Simulation summary

PBE0-D3(BJ)//ωB97X-D3(BJ) run on gas-phase ligand-exchange reaction MoF6 + Al(CH3)3 → Mo(CH3)F5 + Al(CH3)2F (remark: not checked against measurements) finished: H(TS) − H(separated reactants) at 298 K on the singlet (S = 0) surface = 1.1 kJ mol⁻¹
r2SCAN+rVV10 run on OH-terminated amorphous InGaZnO4 (6.9 OH nm⁻²), N atom (in C2H7InNO; bonded to 2 C and In, and to Ga of the surface) of the adsorbed product of the step O-In(NMe2)2* + H2O → O-In(NMe2)(OH)* + HNMe2 (earlier: In(NMe2)3 monomer binds at O-H and loses NMe2 as HNMe2), at a coverage of 0.86/nm² (remark: one small patch, and a learned potential made the glass; the surface is metastable, as it has a lower form; the product may have lower forms) finished: bond distance R(N–C) = 1.47 angstrom, bond distance R(N–In) = 2.23 angstrom, adsorbate–substrate bond distance d(N–Ga) = 2.01 angstrom, height above the topmost non-hydrogen atom of the adsorbate-free surface = 0.7 angstrom
LAK on r2SCAN geometries run on amorphous 5:1:6 indium-gallium-zinc oxide, O atom (bonded to 1 In and 3 Zn; 3.07 Å from the defect) at an O vacancy (charge 0; the missing O was bonded to 1 In, 1 Ga and 2 Zn; nearest metals Ga at 1.5 Å, In at 2.0 Å, Zn at 2.1 Å, Zn at 2.8 Å and Zn at 2.9 Å) (remark: such values missed their lab check; a learned potential made the glass) finished: ¹⁷O C_Q = 2.25 MHz
DFT-r2SCAN run on non-crystalline In2O3, O atom (bonded to 3 In; 2.69 Å from the defect) at interstitial H (charge -1; as H on metal; nearest metals In at 1.9 Å, In at 1.9 Å, In at 2.7 Å, In at 2.7 Å and In at 3.4 Å) (remark: such values missed their lab check; a learned potential made the glass; usually not the lowest form at this charge; includes a lasting rearrangement of the glass) finished: ¹⁷O C_Q = 5.20 MHz, EFG tensor asymmetry = 0.54
HSE06 on r2SCAN+rVV10 geometries run on wurtzite Al0.75Sc0.25N with Ga on 8.33% of the cation sites, (0001) film at +3% biaxial strain, one quasi-random Al32Sc12Ga4N48 cell (remark: this method missed its lab check) finished: calculated band gap (counting any defect levels) = 4.19 eV
DFT-HSE06 run on Si vacancy defect near the (001) Si/Si3N4 interface, Δz = 1.1 Å into Si from interface 2, bonded to 2 N, 2 Si (remark: one site in one model) finished: integrated spin density in charge state +1 = 1 μ_B, shortest N-Si distance across the vacancy in charge state +1 = 1.74 angstrom, largest atomic Hirshfeld spin population, on Si, charge state +1 = 0.51 μ_B
LAK + Boltzmann transport with a constant mean free path run on L10 PtZn [P4/mmm], r2SCAN structure (remark: the same calculation in r2SCAN missed its lab check) finished: apparent Hall density at T = 295 K based on the magnitude of the average R_H = 5.48 ×10²² cm⁻³, Hall-effect mobility at 295 K per nm of carrier mean free path = 1.07 cm²/Vs
CCSD(T)//ωB97X-D3(BJ) run on dissociative electron ionisation of an isolated GeH3F molecule into GeH3⁺, atomic fluorine and 2 outgoing electrons (remark: not checked against measurements) finished: thermodynamic threshold (T = 0 K) = 13.35 eV
rev-vdW-DF2 run on MoOBr3 on the Si-terminated (110) surface of Mo3Si (remark: some starts fell apart, so it may be short-lived) finished: ΔZPE of adsorption = 0.03 eV, Bader charge on the adsorbate (net) = -1.93 e, work-function difference between the surface with and without the adsorbate, one adsorbate per 1.35 nm² = 0.45 eV, highest-frequency harmonic mode of the adsorbate = 587 cm⁻¹
LC-ωPBE-D3(BJ)/SMD//B3LYP-D4 with no outer waters run on the aqueous conversion of [GaCl(H2O)5]²⁺ (octahedral, singlet) to [GaCl(H2O)4]²⁺ (trigonal bipyramidal, singlet), balanced by liquid water (remark: not checked against measurements) finished: standard Gibbs energy difference (products − reactants) at 25 °C = 22.4 kJ mol⁻¹
ωB97M-V//ωB97X-D3(BJ) run on electron-induced heterolytic cleavage Re(O)H → ReH⁺ + O⁻ in the gas phase (remark: not checked against measurements; includes a large, rough spin-orbit shift; a ground state's spin is unsure) finished: thermodynamic threshold (T = 0 K) = 12.34 eV
DFT-HSE06 run on N on O's site in amorphous In-Ga oxide (In:Ga = 1:1), at an O site originally bonded to Ga at 1.88 Å, Ga at 1.93 Å, In at 2.17 Å, Fermi level at the conduction band minimum, against ½N2 and ½O2 (remark: a learned potential made the glass; not checked against measurements, and a related check on crystals missed; one site in one model) finished: E_form, charge state +1 = 5.34 eV, E_form, charge state -1 = 4.13 eV
ωB97X-D3(BJ) run on the gas-phase protolysis IrF6 + HN(CH3)2 → Ir(N(CH3)2)F5 + HF finished: length of the first reactant's iridium–fluorine bond undergoing reaction = 1.83 angstrom, MBO of the reacting Ir–F bond in reactant 1 = 0.96, q(Ir) (Hirshfeld, reactant 1) = 0.87 e, d(H–N) of the reacting bond in the second reactant = 1.01 angstrom, Mayer bond index for the H-N bond that reacts in the second reactant = 0.98
transition-state theory on rev-vdW-DF2//r2SCAN+rVV10 run on Mo(110) (clean surface), reaction Ru(C6H6)(chd) → C12H13Ru* + H* (by C-H scission; Ru(C6H6)(chd) = (benzene)(1,3-cyclohexadiene)ruthenium), at a gas pressure of 10 Pa, in a 1.12 nm² simulation cell (remark: this method missed its lab check on sticking probabilities) finished: log10 k_r (reverse reaction, k_r in s⁻¹) at 250 °C = -1.3, log10 of the reactive uptake coefficient at 250 °C = 0.0
DFT-r2SCAN run on a Si dangling bond (backed by three O) with added Cl near the interface of SiO2 on Si0.75Ge0.25(110) strained to Si, 4.3 Å into the amorphous SiO2 from interface 2 (remark: one site in one model; the site was built around H, so may be tight; a lower structure may be missing; not checked against measurements) finished: E_b(Cl) at constant q = 0 (vs. free Cl atom, E_b > 0 means bound) = 4.82 eV, E_b vs. free Cl atom (E_F = E_V of Si0.75Ge0.25, positive when bound) = 4.53 eV, BE w.r.t. free Cl atom (positive = bound, midgap E_F in Si0.75Ge0.25) = 4.80 eV, energy released on binding a free Cl atom with the Fermi level at the bottom of the Si0.75Ge0.25 conduction band = 4.82 eV
rev-vdW-DF2 run on atomic H adsorbed on Rh(111) precovered with 6.0 CO per nm², 1.01 nm² cell finished: nearest surface Rh distance from adsorbate H = 1.85 angstrom